Formula & Symmetry & Case & Functional & Remark & Result \\
\hline
RhAlSr2O6 & Fm-3m & - & r2SCAN meta-GGA & - & density 5.87 g/cm³; energy above competing phases -19 meV/atom; cohesive energy 5.39 eV/atom; states at Fermi level 0.28 per eV per atom \\
NiNbH3 & Cmcm & - & r2SCAN meta-GGA & - & spin polarisation of the current, negative for the minority spin 0.00 %; lowest plasma frequency of any direction 2.99 eV; highest plasma frequency of any direction 3.55 eV; resistivity times mean free path 16.6 10⁻¹⁶ Ω m²; resistivity times mean free path, along the best axis 14.0 10⁻¹⁶ Ω m²; resistivity times mean free path, along the worst axis 19.3 10⁻¹⁶ Ω m² \\
W3ZrO8 & P3m1 & temperature: 300, mass of: Zr, mass: 183.8 & Boltzmann equation in r2SCAN+U, with Zr's mass set to 183.8 & - & mean lattice thermal conductivity at 300 K by the Boltzmann equation in r2SCAN+U, with one element's mass changed 11.69 W/(m K); lattice thermal conductivity in its best direction at 300 K by the Boltzmann equation in r2SCAN+U, with one element's mass changed 13.27 W/(m K); lattice thermal conductivity in its worst direction at 300 K by the Boltzmann equation in r2SCAN+U, with one element's mass changed 8.53 W/(m K); ratio of the best direction's lattice thermal conductivity to the worst's at 300 K by the Boltzmann equation in r2SCAN+U, with one element's mass changed 1.56; mean lattice thermal conductivity with one isotope of each element at 300 K by the Boltzmann equation in r2SCAN+U, with one element's mass changed 11.91 W/(m K); mean width of the phonons, as a share of their frequency, at 300 K by the Boltzmann equation in r2SCAN+U, with one element's mass changed 0.87 % \\
germanium disulphide & Pmc2_1 & - & r2SCAN+rVV10 & - & magnetic moment 0.00 μB/atom \\
AlAgP2S6 & P2/c & - & r2SCAN with the gap of HSE06, with independent particles & - & highest principal long-wave refractive index 2.64; energy of the single oscillator that stands for its dispersion 6.1 eV \\
AlMgYB6 & Pmma & - & r2SCAN meta-GGA & - & volume 9.9 Å³/atom \\
BiMgO4B & Pnma & - & MPB, on r2SCAN with the gap of HSE06 & - & shortest wavelength at which a waveguide's dispersion is anomalous 679 nm \\
AgCs & Fm-3m & - & HSE06 with spin-orbit coupling where it matters, at 300 K & - & density-of-states mass of the holes in HSE06 1.75 mₑ \\
RaGeO3 & P6_3/mmc & - & r2SCAN meta-GGA & - & volume 14.9 Å³/atom \\
Zr2CO & R-3m & spin-orbit: if heavy & r2SCAN meta-GGA & - & resistivity at 300 K of a square wire 8 nm wide in r2SCAN, with any correction for spin-orbit coupling 23.2 μΩ cm \\
Zn2SiO4 & I-42d & - & HSE06 hybrid DFT & or more & least vertical distance from the electrons' band to the next, near its edge, in HSE06 3 eV \\
BeGeN2 & P-4m2 & - & r2SCAN meta-GGA & - & volume 9.2 Å³/atom \\